Pt3Au2Cu (P-3m1), -1.5% axial strain along [1-100] at fixed cross-section | SevenNet-l3i5 (machine-learned potential) | energy relative to the unstrained cell: 3.324 meV/atom | uniaxial stress, positive in tension: -4.607 GPa
CrIr3 (Pm-3m), +1.5% (110) biaxial strain | HSE (remark: doubtful) | net magnetic moment: 0.34 μB per atom
InGaSSe2 (Cc) | GGA-PBEsol | formation energy: -0.53 eV per atom
Sr2FeO2F2 (I4/mmm) | HSE03 | volume: 14.9 Å³ per atom
Mg6LaTi (P4/mmm) | PET-OMat-S (machine-learned potential) (remark: not the ground state) | lowest optical phonon at the zone centre (negative if imaginary): 40.55 cm⁻¹
davemaoite (CaSiO3) (Pm-3m), ε_[001] = +2%, uniaxial | DSH | calculated smallest direct gap: 8.171 eV
SrLaAu2Ga2 (P-3m1) | GGA-PBEsol | formation energy: -0.71 eV per atom
RbYRuH6 (F-43m), on the lattice of KYRuH6 | N12 | static dielectric constant: 23.1